Simulation summary

CaSn (Cmcm), relaxed using the r2SCAN functional, c the shortest axis and b the longest by LAK -> mean Fermi velocity 5.29 ×10⁵ m/s
SiF$_{3}$CH$_{3}$* → SiF$_{2}$CH$_{3}$* + F* on the Si-terminated NiSi$_{2}$(111) surface by r2SCAN+rVV10//rev-vdW-DF2 (remark: not checked against measurements) -> reaction energy (each species adsorbed separately) -0.51 eV
dissociation of gaseous Pt(CO)$_{2}$(OH$_{2}$) into Pt(CO)(OH$_{2}$) and CO by r2SCAN-D4//ωB97X-D3(BJ) (remark: not checked against measurements) -> bond dissociation energy at 0 K 1.20 eV
ZnF$_{2}$(110) slab, reaction Zn* + F* + CH4(g) → Zn(CH3)* + HF(g) at a top Zn atom (originally bonded to 5 F), 1.65 nm^2 surface supercell by r2SCAN+rVV10 (remark: not checked against measurements) -> reaction energy of the ligand's uptake 2.20 eV
HCOOH adsorbate on a fluorinated α-Al$_{2}$O$_{3}$(0001) slab, 15.3 bridging F atoms/nm², adsorbed as the whole molecule, 0.73 per square nanometre by RPBE-D3//r2SCAN+rVV10 (remark: not checked against measurements) -> adsorption energy (negative if bound) -0.24 eV
Pca2₁ Hf$_{0.5}$Zr$_{0.5}$O$_{2}$ with 3.12% Mg on cation sites, compensated by vacancies on 1.56% of O sites, stress-free, Zr$_{16}$Hf$_{15}$MgO$_{63}$ SQS supercell, one configuration by r2SCAN+rVV10 -> volume per cation site 33.50 Å³, mean polar displacement of the anions from their fluorite sites 0.273 Å
H/4H-SiC(0001) (1 ML, atop Si), Xe atom (no bond to the surface) of reacted XeF2 (split into Xe (with no bond to the surface), HF (with H from the slab, with no bond to the surface) and F (on Si)), coverage = 1.02/nm2 by PBEsol ΔSCF on r2SCAN+rVV10 geometries (remark: its lab check passed, but had no case like this; other products may be lower) -> core-level Xe 3d5/2 binding energy (from the vacuum level of the adsorbate-free surface, calibrated to one measured line) 675.12 eV
an isolated pair of neutral Ne and Re atoms, lowest electronic state found, relative to the separate atoms by scalar-relativistic CCSD(T) (remark: not checked against measurements; lacks spin-orbit coupling, which matters here) -> interaction energy (0.9 Å apart) 124.7 eV, interaction energy (1 Å apart) 80.44 eV, interaction energy (1.1 Å apart) 52.40 eV, interaction energy (1.2 Å apart) 34.51 eV, interaction energy (1.3 Å apart) 22.54 eV, interaction energy (1.4 Å apart) 14.90 eV
bare (001) surface of C54-TiSi$_{2}$, Zn atom (bonded to 2 C, and to 2 Si and 2 Ti of the surface) of intact adsorbed ZnEt2, coverage = 0.64/nm2 by r2SCAN on r2SCAN+rVV10 geometries (remark: the thin slab distorts; the surface is metastable, as it has a lower form) -> Bader charge of Zn (ground state) 0.43 e, Bader charge of Zn (with the core hole, counting its charge) 0.86 e, adsorbate's gain of Bader electrons with the core hole (which overstates the charge transfer) 0.58
clean TiN(100), bis(ethylcyclopentadienyl)ruthenium adsorbed on a full inhibitor layer of benzenethiol (bound by PhSH → C6H5S* + ½ H2; 2.8 per nm²), less one molecule per cell,, 1.78 nm² periodic slab, gas held at 10 Pa by transition-state theory on rev-vdW-DF2//r2SCAN+rVV10 (remark: not checked against measurements; its electronic state is in doubt; with estimated vibrations) -> log10 of the equilibrium fractional coverage by the intact molecule, ignoring reactions (250 °C) -7.6
amorphous In-Ga-Zn-O (In:Ga:Zn = 5:1:6), Zn atom (neighbours O at 1.93, 1.98, 2.01, 2.22 and 2.37 Å; nearest metal Zn at 3.03 Å; 3.54 Å from the defect) at interstitial H (charge 0; as H on metal; nearest metals Zn at 1.6 Å, Zn at 1.8 Å, Zn at 2.4 Å, Zn at 3.2 Å and Zn at 3.3 Å) by r²SCAN (remark: a learned potential made the glass; the structure isn't a minimum in HSE06; this form is never the stable one in HSE06) -> net s spin on the atom (in its PAW sphere) -0.002 electrons, net p spin on the atom (in its PAW sphere) -0.001 electrons, net d spin on the atom (in its PAW sphere) 0.010 electrons
gaseous Fe(acac), name: (acetylacetonato)iron by ωB97M-V//ωB97X-D3(BJ) (remark: a ground state's spin is unsure) -> electronic energy of the quartet relative to the sextet -0.03 eV
Ru(0001), with a quarter layer of O in hcp hollows (2×2), Cl atom (in Cl2Si; bonded to Si, and to Ru of the surface) of reacted SiHCl3 (split into Cl2Si (on O and Ru), H (on Ru) and Cl (on Ru)), coverage 0.99 per nm² by PBEsol ΔSCF on r2SCAN+rVV10 geometries (remark: not checked against measurements; other products may be lower) -> core-level Cl 2p3/2 binding-energy shift (relative to Cl bonded to Si in gaseous SiHCl3, after adding the adsorbate-free surface's work function) -2.41 eV
amorphous InGaZnO$_{4}$ with a low mass density of 5.24 g cm⁻³, O atom (bonded to 2 In, 1 Ga and 1 Zn; 3.64 Å from the defect) at interstitial H (charge -1; as a hydroxyl; nearest metals In at 2.5 Å, In at 2.7 Å, Zn at 2.8 Å, In at 2.8 Å and In at 3.1 Å) by HSE06 on r2SCAN geometries (remark: such values missed their lab check; a learned potential made the glass; metals trap two of the electrons, and in HSE06 such forms are almost never as stable as charge +1; includes a lasting rearrangement of the glass) -> quadrupole coupling C_Q of ¹⁷O 6.03 MHz
gaseous RuOBr⁻, quintet, anion of: bromooxoruthenium by ωB97X-D3(BJ) -> zero-point energy 0.078 eV
gas-phase abstraction Rh(cod)Cp + CH3 → Rh(cyclo[CH2CH2CHCHCH2CHCHCH])Cp + CH4, cod: 1,5-cyclooctadiene by ωB97X-D3(BJ) -> activation entropy at 298 K and 1 bar (from separated reactants, doublet path) -132.8 J/(mol K), zero-point contribution to the activation enthalpy (from separated reactants, doublet path) -3.2 kJ/mol
bare Cu(110) following oxygen adsorption, 16.7 × 10¹⁴ cm⁻² O added, 0.72 nm^2 surface supercell by r2SCAN+rVV10 (remark: a rebuilt layer, which a real surface needn't reach; from a provisional projection; r2SCAN+rVV10's magnetism here may be an artefact) -> mean O-Cu ICOHP (added O bonded to 4 Cu, with at least one of those over 0.6 Å above it) -2.27 eV, mean O-Cu bond order ICOBI (added O bonded to 4 Cu, with at least one of those over 0.6 Å above it) 0.27
the reaction Ni(CO)2* → Ni(CO)* + CO* on Ni-terminated δ-Ni2Si(100) (axes b < a < c) by optB88-vdW//rev-vdW-DF2 (remark: the same calculation in rev-vdW-DF2 missed its lab check) -> activation barrier from the adsorbed reactant 0.08 eV
β-gallium oxide (C2/m), substitutional Li on the Ga site adjacent to substitutional F on the O site, lowest formation energy configuration for each q by HSE (remark: the supercell may bias an open shell's anisotropy; not checked against measurements) -> lowest principal value of the elastic dipole (positive if it expands the crystal) (charge 0) -0.5 eV, middle principal value of the elastic dipole (positive if it expands the crystal) (charge 0) 1.7 eV, highest principal value of the elastic dipole (positive if it expands the crystal) (charge 0) 3.4 eV
V_OH defect (one H inside an O vacancy) in a-In-Ga-Zn-O with In:Ga:Zn = 2:1:3, per-site values, averaged by HISS + transition-state theory with r2SCAN prefactors (remark: a learned potential made the glass; not checked against measurements; in r2SCAN it would probably ionise first at some sites) -> log10 of the lowest-barrier hop's rate per second (charge +1, from H on metal to a hydroxyl, at 100 °C) -6.5, log10 of the lowest-barrier hop's rate per second (charge +1, from H on metal to a hydroxyl, at 250 °C) -0.9, log10 of the lowest-barrier hop's rate per second (charge +1, from H on metal to a hydroxyl, at 400 °C) 2.2
solution-phase exchange [WO$_{2}$F$_{2}$(OH)(H$_{2}$O)]⁻ + HF ⇄ [WO$_{2}$F$_{3}$(H$_{2}$O)]⁻ + H$_{2}$O (solvent: water) by ωB97M-V/C-PCM//B3LYP-D4 with no outer waters (remark: not checked against measurements, and ωB97M-V/SMD's mean absolute error on binding constants is 8.1 log units) -> log10 of the equilibrium constant at 25 °C 6.7
the gas-phase oxidative addition Rh(acac) + CH4 → RhH(acac)(CH3), acac: acetylacetonate by PW6B95-D3(BJ)//ωB97X-D3(BJ) (remark: the same calculation in ωB97M-V missed its lab check on activation energies; a ground state's spin is unsure) -> activation enthalpy at 298 K (from separated reactants, triplet path) 27.5 kJ/mol
an extra La atom in amorphous silicon oxycarbide with 9% C and no H, charge +1, mean over cells by HSE06 on r2SCAN geometries (remark: not checked against measurements; the glass is a bond-switching model; an electronic state is unsure; a lower path may be missing; charge or spin leaves the guest in some cells) -> barrier to migrate 10 Å from its lowest site 3.44 eV
Cu_4 on clean W-terminated WC(0001), non-reacted adsorption configuration by GGA-PBEsol (remark: the same calculation in r2SCAN+rVV10 missed its lab check) -> energy of the heaped or upright form less the flat-lying form 1.02 eV